PbMgK2I6 (Fm-3m) by GGA-PBEsol → formation energy per atom -1.18 eV/atom
ScNbCoZn (P4mm) by r2SCAN meta-GGA → formation energy per atom -0.14 eV/atom